{"compound": "PbSiGe6", "space_group": "#82", "system": "under biaxial strain of +3% in the (001) plane", "method": "PBEsol", "lowest optical phonon at the zone centre (negative if imaginary) [cm⁻¹]": 56.03}